Calculated properties

Nb4Ga2BC in P-3m1, trigonal by MS0 (remark: doubtful: it includes the strain energy of another functional's geometry) -> energy difference ΔE with respect to the P-31m ordered configuration 13.69 meV per atom
intermetallic Mg2Ga2Sn3 in P-1, triclinic by HSE06 -> density of states within about 0.2 eV of the Fermi energy 0.334 states/eV per atom
Sr3V2Se7 (strontium vanadium selenide) in I4/mmm, tetragonal by PBEsol+DMFT -> max. long-lived d moment (PM state) 1.190 μB, max. instantaneous d moment 2.073 μB, quasiparticle mass renormalization 2.132
intermetallic CoCu6 in R-3, rhombohedral by PBEsol -> transverse acoustic velocity vT in polycrystalline form 2.646 km s⁻¹, Debye temperature ΘD from the average sound velocity 395.1 K
ZrSnPtSe6 (zirconium tin platinum selenide) in P3m1, trigonal, +2% (0001) biaxial strain by HSE06+D3 -> out-of-plane strain ε⊥ for the (0001) orientation -2.031 %
Zr4Rh4SbAs3 in P-43m, cubic, -0.75% uniaxial deformation along [001] by HSE06 -> calculated minimum direct energy gap 1.736 eV, orientationally averaged effective hole mass (harmonic average) 0.353 m_e, energy relative to the unstrained structure 0.557 meV per atom, tension-positive uniaxial stress -1.180 GPa
K6H4ClF in C2/m by r2SCAN+D3(BJ) -> cell volume per atom 22.8 Å³/atom
Mg3CdPbSeTe4 in Cm, monoclinic by PBEsol -> ΔEf -0.63 eV atom⁻¹
intermetallic MnAu5 in Pmmn, orthorhombic, +2.4% (100) biaxial strain by r2SCAN -> density of states within about 0.4 eV of the Fermi energy 0.311 states/eV per atom, spin polarization P close to the Fermi level -14.73 %, largest local magnetic moment (spin contribution) 4.221 μB
intermetallic WTa5Ag2 in P-4m2, tetragonal by HISS -> lowest zone-centre optic mode frequency (negative when imaginary) -58.01 cm⁻¹
Zr2HfSn2Se10 (zirconium hafnium tin selenide) in P3m1, trigonal by HSE03 -> calculated minimum direct energy gap 1.443 eV
intermetallic NpPd5Al2 in I4/mmm, tetragonal by PBEsol+SOC (remark: not the ground state) -> calculated energy band gap 0.00 eV [measured: band gap = 0 eV (ZrNi2Al5 type, a metal, no gap)]
intermetallic MnCo4Al5 in P4/mmm, tetragonal by PBEsol+SOC -> density of states within about 0.2 eV of the Fermi energy 0.473 states/eV per atom, largest local magnetic moment (spin contribution) 1.920 μB, largest single-atom μ_orb (magnitude) 0.018 μB
ordered Sn2.5Ge0.5C2 in Cm, monoclinic by MACE-MPA-0 (machine-learned potential) -> lowest zone-centre optic mode frequency (negative when imaginary) 53.81 cm⁻¹
TlMgSbBr6 in P312, trigonal, 2 GPa by HSE06 -> calculated energy band gap 3.19 eV
intermetallic CoPd5 in P-62m, hexagonal, 120° spiral magnetic order by BLYP -> density of states within about 0.4 eV of the Fermi energy 1.670 states/eV per atom, largest local magnetic moment (spin contribution) 2.250 μB, total energy relative to the calculation initialised with parallel magnetic moments 77.47 meV per Co atom
Al5P2AsSb2 in Imm2 by mBJ -> CBM effective mass 0.31 m_e
VTe2 (vanadium ditelluride) in P6_3mc, hexagonal, under biaxial strain of +2.25% in the (0001) plane, other dimensions fixed by rev-vdW-DF2 -> spin polarization P close to the Fermi level 26.04 %, largest local magnetic moment (spin contribution) 0.990 μB, energy relative to the unstrained structure 6.821 meV per atom, mean in-plane stress σ∥ (positive = tensile) 1.902 GPa
Cu5SnSi in P4/mmm, -1% uniaxial strain along [110] by LDA -> density of states within about 0.2 eV of the Fermi energy 0.289 states/eV per atom
ordered Hf0.5Ti1.5Si in Fmm2, orthorhombic by PET-OMat-S (machine-learned potential) -> G_VRH 93.80 GPa, Young's modulus E in the Hill approximation 229.2 GPa, VRH Poisson's ratio 0.222, longitudinal wave speed cL in a polycrystal 6.426 km s⁻¹, transverse acoustic velocity vT in polycrystalline form 3.841 km s⁻¹, Debye temperature ΘD from the average sound velocity 497.4 K
Ti3IrCo2 in P-3m1 by MACE-MPA-0 (machine-learned potential) -> ΔEf -0.56 eV atom⁻¹
ZnGa2S2TeSe in P1, triclinic, +1.6% uniaxial deformation along [001] by HSE06 -> calculated minimum direct energy gap 2.513 eV, 50th-percentile optical transition energy 6.304 eV, energy relative to the unstrained structure 1.448 meV per atom, tension-positive uniaxial stress 1.246 GPa
ordered Hf0.2Ti0.8N in Immm, orthorhombic, -0.5% uniaxial deformation along [010] by PET-OMat-S (machine-learned potential) -> cell volume per atom 10.1 Å³/atom
intermetallic HfCuGa in Pnma, orthorhombic, constrained to the HfCuSi lattice by MS-B86bl -> density of states within about 0.4 eV of the Fermi energy 0.544 states/eV per atom